{"formula": "Bi2CdSn2", "sg": "I4/mmm", "xc": "DFT-r2SCAN", "theoretical band gap [eV]": 0.00}